Computed values

Q: What does r²SCAN give for MgPd3 [Pmmn] (remark: doubtful)?
A: The n at 589 nm is 2.632.

Task: estimate the LDA result for SrCoHgGa2 [P4/mmm] (remark: doubtful).
Answer: n at 589 nm 4.227

Task: estimate the MS-B86bl result for BaRhRuSn2 [P4/nmm] (remark: doubtful).
Answer: n at 589 nm 2.137

Q: What does GGA-PBEsol give for W3MoMn8 [P3m1]?
A: The n at 589 nm is 3.226 and the n at 193 nm is 1.007.

Task: estimate the SOGGA result for PoS2Sn6Te3 [C2/m] (uniaxially strained by +2.25% along [010]) (remark: doubtful).
Answer: n at 589 nm 3.502

Task: estimate the MGGAC result for HgSeSi [P21/m] (remark: doubtful).
Answer: n at 589 nm 3.297 and extinction coefficient at 589 nm 4.081